Calculated properties

formula	space group	system	method	remark	surface energy [J m⁻²]
cadmium(II) sulfide	R3m	(112̄0) surface, slab thickness = 4.1 Å	r2SCAN+D3(BJ)-ATM	-	0.48
Al₅Ni₄Ti	P4/mmm	(1 1 0) surface, slab thickness = 8.1 Å	r2SCAN	-	1.79
CuCa₂F₈	C2/m	(1 0 0) surface, slab thickness = 4.4 Å	SevenNet-0+D3(BJ) (machine-learned potential)	-	0.75
Zn₃HgCdTe₅	Cm	(0 1 0) surface, slab thickness = 4.4 Å	PBEsol+D3(BJ)	doubtful: it includes the strain energy of another functional's geometry	0.51
R-Nb2O5	C2/m	(010) surface, 9.6 Å film	HSE03	doubtful: it includes the strain energy of another functional's geometry	0.81
V2Pt3Pd	Cmmm	(010) surface, 11.4 Å film	PBEsol	-	2.92
SnPd₂Ca	P6₃/mmc	(101̄0) surface, slab thickness = 11.8 Å	r2SCAN	-	1.20
ZnMoZrHf	F4̄3m	(1 1 0) surface, slab thickness = 7.0 Å	optB88-vdW	doubtful: it includes the strain energy of another functional's geometry	1.94
Pt₆Ge₃Si	Amm2	(0 1 0) surface, slab thickness = 3.5 Å	r2SCAN+SOC	doubtful: it includes the strain energy of another functional's geometry	0.85
Al₆Cu₅Rh	Cmmm	(0 1 0) surface, slab thickness = 12.6 Å	PET-OMat-S (machine-learned potential)	-	1.00
Sn₂ZnSr	P2₁/m	(0 1 0) surface, slab thickness = 4.5 Å	PBEsol	doubtful: the reference from which the result counts may be unsound	0.67
Sn₂Pd₄La	I4/mcm	(1 0 1) surface, slab thickness = 8.8 Å	r2SCAN	-	1.20
Cs2RbGaF6	Fm-3m	(110) surface, 9.7 Å film	PET-OMat-S (machine-learned potential)	-	0.32
ZnCaAs	C2/m	(0 1 0) surface, slab thickness = 8.4 Å	PET-OMAD-S (machine-learned potential)	-	0.65
orthorhombic calcium metagermanate perovskite	-	(0 0 1) surface, slab thickness = 7.9 Å	MACE-MPA-0 (machine-learned potential)	-	1.02
V8Au	I4/mmm	(110) surface, 6.3 Å film	vdW-DF3-opt1	doubtful: it includes the strain energy of another functional's geometry	3.33
GaPdNb	I4mm	(1 1 0) surface, slab thickness = 12.3 Å	r2SCAN	-	1.83
ZnYMg	P6̄2m	(101̄0) surface, slab thickness = 12.9 Å	PET-OMAD-S (machine-learned potential)	-	1.16
MnCo5Ga4	P4/mmm	(110) surface, 8.0 Å film	r2SCAN+rVV10	doubtful: it includes the strain energy of another functional's geometry	2.13
ZnCaO₂	P3₁21	(101̄0) surface, slab thickness = 6.3 Å	PBEsol	-	0.99
Ir₈Fe₃	C2/m	(1 0 0) surface, slab thickness = 8.1 Å	PBEsol	-	3.41
Ni₄Sc₅Mg	P4/mmm	(1 1 0) surface, slab thickness = 6.7 Å	HSE06	doubtful: it includes the strain energy of another functional's geometry	1.29
HgRbSbSe₃	P2₁/c	(0 0 1) surface, slab thickness = 4.2 Å	HSE06	-	0.15
In₅N₂As₂Sb	Cm	(0 1 0) surface, slab thickness = 4.0 Å	HSE06	doubtful: it includes the strain energy of another functional's geometry	0.32
CdLiPSe₄	I4̄	(1 0 0) surface, slab thickness = 9.3 Å	LDA	doubtful: it includes the strain energy of another functional's geometry	0.33
AuNbHf	P4/nmm	(1 0 0) surface, slab thickness = 5.1 Å	PBEsol	-	2.24
Ti3Sb	Pm-3m	(111) surface, 4.7 Å film	rMS-RPBEl	doubtful: it includes the strain energy of another functional's geometry	1.42
Ga₄Ca	C2/m	(0 1 0) surface, slab thickness = 9.1 Å	r2SCAN	-	0.95
Cu₃Pt	I4/mmm	(1 0 0) surface, slab thickness = 5.6 Å	MACE-MPA-0 (machine-learned potential)	-	1.50
BaSrCdPBi	Cmc2₁	(1 0 0) surface, slab thickness = 9.2 Å	r2SCAN+SOC	doubtful: it includes the strain energy of another functional's geometry	0.66
AlIr₂Mo	P4/mmm	(1 1 0) surface, slab thickness = 4.0 Å	rev-vdW-DF2	doubtful: it includes the strain energy of another functional's geometry	2.94
BiScSe	P4/nmm	(1 1 0) surface, slab thickness = 10.8 Å	TM	doubtful: it includes the strain energy of another functional's geometry	0.52